First-principles data

methylated a-SiO$_2$ (SiOCH model) with 2.8 Si-CH$_3$ and 1.4 OH per nm², reaction O-H* + AlHMe2 → O-AlMe2* + H2 (AlHMe2 = hydridodimethylaluminium), surface cell area 1.45 nm²
functional: r2SCAN+rVV10
remark: this method missed its lab check on barriers; one patch of a glass that a learned potential made; the slab may have a lower form
activation energy from the adsorbed state: 0.38 eV
ΔE‡ relative to the separated reactants: -0.75 eV